Simulation summary

r2SCAN+rVV10 gives Zr4NiGa (#97) an energy of formation of -0.4 eV per atom.
SevenNet-0 (machine-learned potential) gives a neutral S vacancy in RbEuS2O8 (C2/c) (48-atom cell, from the pure elements) a defect formation energy of 9.0 eV.
vdW-DF3-opt2 predicts that CdZnSiGeAs4 (#82) has an energy of mixing from CdZnSi2As4 and CdZnGe2As4 in the I-4 structure of 2.316 meV/atom.
MS-B86bl gives FeCo3Ge (#63) a net moment of 1.4 μB per atom.
r2SCAN-L predicts that a neutral La-on-Sc antisite (next to 12 Al and 4 Sc) in LaSc3Al8 (#8) (36-atom cell, from the pure elements) (remark: doubtful: it includes the strain energy of another functional's geometry) has a defect formation energy of 0.3 eV.
HSE06 predicts that Ga3Al2As2Sb3(100) (#119) (8.4 Å film) (remark: doubtful: the cells may differ in a second way, such as a distortion that only some of them made, so their differences needn't come from the stated change) has an ionization potential of 5.1 eV.
HSE06 gives Cd4HgSe2Te3(010) (#160) (9.0 Å film) a calculated band gap of 1.9 eV.
r2SCAN predicts that K2NiF4-type Ba2ZrO4(100) (6.3 Å film) has an electron affinity of 1.0 eV.
PET-OMAD-S (machine-learned potential) predicts that the (100) surface of BaZn2AsSb (P4/nmm) (7.3 Å film) has a surface energy of 0.5 J/m².
HSE06 predicts that Fe incorporated on the Si sublattice in Hf5Si3 (#193) (5.56% Fe) has a density of states within about 0.4 eV of the Fermi level of 0.383 states/eV per atom, a spin polarisation near the Fermi level of -0.50 %, a net spin moment of the cell of 2.462 μB and a largest spin moment on one atom of 2.937 μB.
rVV10 predicts that InClBr2 (C2) has a volume of 30 Å³ per atom.
HSE12s+SOC gives a (100) thin film of ScTe4 (about 13 Å thick) (remark: doubtful: this k-mesh is coarse for a metal) an ionization potential of 5.3 eV.
r2SCAN predicts that RuNi3Cu2(11-20) (#156) (5.1 Å film) (remark: doubtful) has a surface energy of 2.3 J/m².
HSE06 predicts that AgAlSSe (Cc) has a volume of 23 Å³ per atom.
r2SCAN gives Pt8Te(001) (#139) (7.9 Å film) a density of states within about 0.2 eV of the Fermi level of 1.078 states/eV per atom.
r2SCAN predicts that Fe4CoAl (#123) has a volume of 12 Å³ per atom.
mBEEF gives In2CuMnS4 (#121) a density of states within about 0.4 eV of the Fermi level of 0.339 states/eV per atom, a spin polarisation near the Fermi level of -44.77 % and a largest spin moment on one atom of 4.273 μB.
r2SCAN gives RuCoGaGe (#216) a volume of 13 Å³ per atom.
MS-PBEl predicts that a neutral Pt vacancy (site 2 of 3) in Th3Pt4 (R-3) (28-atom cell) has a density of states within about 0.4 eV of the Fermi level of 0.651 states/eV per atom.
PBEsol+DMFT gives MnFe2Ni2 (#12) a largest lasting moment of a d shell in the paramagnet of 0.889 μB, a largest instantaneous moment of a d shell of 2.131 μB and a mass enhancement of the quasiparticles of 2.026.
PBEsol gives Ru2CoNiGe4(010) (#8) (9.3 Å film) a surface energy of 1.8 J/m².
HSE06 predicts that a neutral I vacancy defect (site 3 of 3) in CuI3 (#2) (32-atom cell, Cu-rich) (remark: doubtful: it includes the strain energy of another functional's geometry) has a defect formation energy of 0.0 eV.
PET-OMat-S (machine-learned potential) predicts that a neutral N vacancy defect (site 2 of 3) in In2Al4N3P3 (#156) (48-atom cell, from the pure elements) has a defect formation energy of 1.9 eV.
MACE-MPA-0+D3(BJ) (machine-learned potential) gives Al2NP (#8) (remark: without LO-TO splitting) a top optical phonon of 609 cm⁻¹.